{"compound": "Mg2Cd3Se3Te2", "space_group": "R3m", "system": "(11-20) surface, 6.6 Å film", "method": "HSE06", "calculated bandgap [eV]": 2.54}